| Compound | Space group | System | Functional | Remark | Result |
|---|---|---|---|---|---|
| ordered InTe₀.₅Se₀.₅ | No. 166 | - | r2SCAN meta-GGA | - | unit-cell edge length a 4.283 Å; lattice parameter c 20.92 Å |
| Sr2CdO3 | Immm | (010) surface, 10.1 Å film | r2SCAN meta-GGA | - | valence band maximum below the vacuum level 4.03 eV |
| Rb2NaRuF6 | Fm-3m | (110) surface, 9.0 Å film | r2SCAN meta-GGA | - | EA 4.03 eV |
| PtTa | No. 51 | - | r2SCAN+D3(BJ) | - | atomic volume 16.0 A^3/atom |
| (001) Zn₂Ti₃N surface | No. 213 | 8.4 Å film | DFT-LDA | doubtful: it includes the strain energy of another functional's geometry | surface energy σ 2.50 J m-2 |
| Mn2Fe2Co | Fmmm | (010) surface, 3.9 Å film | WC | - | work function φ 4.73 eV |
| La2AgSi3 | Fmmm | - | DFT (PBEsol) | - | near-Fermi-level density of states (DOS, window half-width ≈ 0.4 eV) 0.414 states/eV per atom |
| V7Ge | I4/mmm | (100) surface, 10.5 Å film | AM05 | - | near-Fermi-level density of states (DOS, window half-width ≈ 0.2 eV) 1.357 states/eV per atom |
| Zn₅MgO₆ | No. 3 | V(Zn)⁰ defect (site 3 of 3), 24-atom cell | PBEsol+D3(BJ) | - | total spin moment per cell 1.987 Bohr magnetons; largest local spin magnetic moment μ_spin 0.392 Bohr magnetons |
| ZrSe₂ (zirconium(IV) selenide) | No. 194 | V(Se)⁰ defect (site 2 of 2), 36-atom cell, Se-rich | HSE06+D3(BJ) | doubtful: it includes the strain energy of another functional's geometry | E_f 2.48 eV |
| (110) Ni₄CoFe₅ surface | No. 123 | 5.2 Å film | r2SCAN meta-GGA | - | surface energy σ 2.54 J m-2 |
| (001) Al₂Ge₂O₇ surface | No. 15 | 13.7 Å film | DFT (PBEsol) | - | valence band maximum below the vacuum level 7.93 eV |
| YLaMg | - | slab model of the (100) surface, about 8 Å thick, with Cd for the outermost Mg | HSE12s+SOC | - | work function φ 3.12 eV |
| Tl2VClF5 | I4mm | - | r2SCAN meta-GGA | - | E_form -2.44 eV atom⁻¹ |
| CuMoO₄ (cupric molybdate) | No. 63 | V(Mo)⁰ defect, 36-atom cell, from the pure elements | HSE06 hybrid DFT | doubtful: the run may have ended in a false, metastable or unconverged electronic or spin state | E_f 10.37 eV |
| (112̄0) GaCu₂NiSc₄ surface | No. 166 | 9.1 Å film | r2SCAN meta-GGA | - | work function φ 3.61 eV |